When orthorhombic Ti₂CoAl₂Si(100) [Cmcm, no. 63] is calculated with r²SCAN, the surface formation energy is 2.02 J m⁻².
When Na2HfCl6 (phase not stated) is measured, the formation enthalpy is -1857 kJ/mol (298 K). We ran HSE06+D3 on rhombohedral sodium hexachlorohafnate [R3̄, no. 148] and found that its ΔHf is -2.10 eV/atom.